When orthorhombic CeMgW2B8 (Amm2) is calculated with r2SCAN meta-GGA, the heat of formation is -0.37 eV/atom.
When rhombohedral CuSbCl6 (R3) is calculated with r2SCAN+rVV10, the atomic volume is 24.8 Å^3/atom.
We ran r2SCAN+U on orthorhombic Ca2CoMnO5 (Pnma) and found that its calculated density is 4.17 g cm⁻³ and its DOS(E_F) is 0.054 per eV per atom.
When Cs2RbCaCl5 (Pmc21) is calculated with r2SCAN+rVV10, the calculated band gap E_g is 5.17 eV.